r2SCAN gives PbGeF6 (R-3) a mass density of 5.53 g/cm³, a formation energy with respect to competing phases of 20 meV per atom and a cohesive energy (E_coh) of 4.16 eV per atom.

r2SCAN gives Mn₄GeSe₂ (I4/mmm, tetragonal) a mass density of 4.92 g/cm³, a formation energy with respect to competing phases of 46 meV per atom and a cohesive energy (E_coh) of 3.69 eV per atom.

r2SCAN+rVV10 gives ZnGaPO (P2₁, monoclinic) (NM calculation) a mass density of 4.76 g/cm³ and a cohesive energy (E_coh) of 3.83 eV per atom.

r2SCAN+rVV10 predicts that BiSbF (P2₁/c, monoclinic) has a mass density of 7.82 g/cm³, a formation energy with respect to competing phases of 53 meV per atom, a cohesive energy (E_coh) of 3.22 eV per atom and a density of states at the Fermi energy of 0.09 per eV per atom.

r2SCAN+rVV10 gives Mg₅SiP₂ (P1̄, triclinic) a mass density of 2.04 g/cm³, a formation energy with respect to competing phases of 35 meV per atom and a cohesive energy (E_coh) of 3.17 eV per atom.

r2SCAN predicts that Zr₄Sb₂O₁₁ (Cc, monoclinic) (NM calculation) has a mass density of 5.92 g/cm³ and a cohesive energy (E_coh) of 6.49 eV per atom.

r2SCAN+rVV10 gives Hf₃P₄ (C2/m, monoclinic) a mass density of 8.86 g/cm³, a formation energy with respect to competing phases of 261 meV per atom, a cohesive energy (E_coh) of 5.91 eV per atom and a density of states at the Fermi energy of 0.39 per eV per atom.

r2SCAN predicts that HfAlC (P6₃/mmc, hexagonal) has a mass density of 8.49 g/cm³, a formation energy with respect to competing phases of 150 meV per atom, a cohesive energy (E_coh) of 6.45 eV per atom and a density of states at the Fermi energy of 0.25 per eV per atom.

r2SCAN gives GaGe₂ (P3̄m1, trigonal) a mass density of 5.38 g/cm³, a cohesive energy (E_coh) of 3.50 eV per atom and a density of states at the Fermi energy of 0.055 per eV per atom.

r2SCAN predicts that AcMnN₂ (Pmmn, orthorhombic) has a mass density of 8.84 g/cm³, a formation energy with respect to competing phases of 26 meV per atom, a cohesive energy (E_coh) of 5.10 eV per atom and a density of states at the Fermi energy of 0.05 per eV per atom.

r2SCAN predicts that Ti₃Mo (Pm3̄n, cubic) has a mass density of 5.95 g/cm³, a formation energy with respect to competing phases of 193 meV per atom, a cohesive energy (E_coh) of 4.79 eV per atom and a density of states at the Fermi energy of 1.51 per eV per atom.

r2SCAN+U gives Ti₂GeO₅ (Imma, orthorhombic) a mass density of 4.31 g/cm³, a formation energy with respect to competing phases of 42 meV per atom and a density of states at the Fermi energy of 0.01 per eV per atom.

r2SCAN gives TiTa₂O₆(O₂) (F222, orthorhombic) a mass density of 6.74 g/cm³, a formation energy with respect to competing phases of 169 meV per atom and a cohesive energy (E_coh) of 6.65 eV per atom.

r2SCAN+U gives GaRhO₃ (R3̄, rhombohedral) (NM calculation) a mass density of 7.19 g/cm³.

r2SCAN predicts that GaZr2MoN5 (C2/m) has a mass density of 6.35 g/cm³, a formation energy with respect to competing phases of 129 meV per atom, a cohesive energy (E_coh) of 5.96 eV per atom and a density of states at the Fermi energy of 0.14 per eV per atom.

r2SCAN+U predicts that BaCoO₂ (I4̄2d, tetragonal) has a mass density of 6.08 g/cm³ and a formation energy with respect to competing phases of 75 meV per atom.

r2SCAN gives Sr₃Si₂O₇ (I4/mmm, tetragonal) a mass density of 5.39 g/cm³, a formation energy with respect to competing phases of 250 meV per atom and a cohesive energy (E_coh) of 5.92 eV per atom.

r2SCAN predicts that TaNiP (P6̄2m, hexagonal) has a mass density of 11.66 g/cm³, a formation energy with respect to competing phases of 73 meV per atom, a cohesive energy (E_coh) of 6.07 eV per atom and a density of states at the Fermi energy of 0.44 per eV per atom.

r2SCAN+rVV10 gives Y₃BiO₆ (P1, triclinic) a mass density of 6.17 g/cm³, a formation energy with respect to competing phases of 38 meV per atom and a cohesive energy (E_coh) of 6.52 eV per atom.

r2SCAN+rVV10 predicts that Ti₃PtP₂ (Pm, monoclinic) has a mass density of 7.11 g/cm³, a formation energy with respect to competing phases of 69 meV per atom, a cohesive energy (E_coh) of 5.83 eV per atom and a density of states at the Fermi energy of 0.58 per eV per atom.

r2SCAN+rVV10 gives AlOI (Pca2₁, orthorhombic) a mass density of 4.16 g/cm³, a formation energy with respect to competing phases of 82 meV per atom and a cohesive energy (E_coh) of 4.79 eV per atom.

r2SCAN gives Ca₂SnPF₃ (P3̄m1, trigonal) a mass density of 3.65 g/cm³, a formation energy with respect to competing phases of 60 meV per atom and a cohesive energy (E_coh) of 4.80 eV per atom.

r2SCAN gives CrSn (R3, rhombohedral) a mass density of 7.19 g/cm³, a formation energy with respect to competing phases of 193 meV per atom, a cohesive energy (E_coh) of 3.18 eV per atom and a density of states at the Fermi energy of 0.50 per eV per atom.

r2SCAN predicts that MnAl₃Ge (Pmm2, orthorhombic) has a mass density of 4.16 g/cm³, a formation energy with respect to competing phases of 110 meV per atom, a cohesive energy (E_coh) of 3.64 eV per atom and a density of states at the Fermi energy of 0.35 per eV per atom.

r2SCAN+rVV10 predicts that Zn₂S₃ (I2₁2₁2₁, orthorhombic) has a mass density of 3.62 g/cm³, a formation energy with respect to competing phases of 248 meV per atom and a cohesive energy (E_coh) of 3.05 eV per atom.

r2SCAN+U gives Sr₄NiO₅ (Pmmn, orthorhombic) a mass density of 5.13 g/cm³ and a formation energy with respect to competing phases of 49 meV per atom.

r2SCAN predicts that L12 MnNi₃ (Pm3̄m, cubic) has a mass density of 8.59 g/cm³, a formation energy with respect to competing phases of -33 meV per atom, a cohesive energy (E_coh) of 4.50 eV per atom and a density of states at the Fermi energy of 0.44 per eV per atom.

r2SCAN+rVV10 predicts that zinc-blende InSb (F-43m) has a mass density of 5.67 g/cm³ and a cohesive energy (E_coh) of 2.92 eV per atom. In the lab, InSb (F-43m) shows a density of 5780 kg/m³ (zincblende, 298 K) and a cohesive energy of 2.8 eV per atom (zincblende).

r2SCAN predicts that Y₅N₄ (R3̄m, rhombohedral) has a mass density of 5.51 g/cm³, a formation energy with respect to competing phases of 16 meV per atom, a cohesive energy (E_coh) of 6.14 eV per atom and a density of states at the Fermi energy of 0.24 per eV per atom.

r2SCAN gives zircon-type ScVO₄ a mass density of 3.78 g/cm³, a formation energy with respect to competing phases of -55 meV per atom and a cohesive energy (E_coh) of 6.48 eV per atom. In the lab, it shows a density of 3600 kg/m³.

r2SCAN gives CrPt2 (I4/mmm) a mass density of 16.83 g/cm³, a cohesive energy (E_coh) of 5.36 eV per atom and a density of states at the Fermi energy of 0.557 per eV per atom.

r2SCAN+rVV10 predicts that BaGa2GeTe5 (Ima2) has a mass density of 5.49 g/cm³, a formation energy with respect to competing phases of 25 meV per atom and a cohesive energy (E_coh) of 3.48 eV per atom.